Simulation summary

Sc6CuGaC2 (space group Fm-3m) by r²SCAN → D_calc 3.97 g/cc, energy relative to competing phases 76 meV/atom, cohesion energy 5.16 eV per atom, density of states at the Fermi energy 0.87 per eV per atom
SiB2O5 (space group Pbam) by r²SCAN → E_f -2.56 eV per atom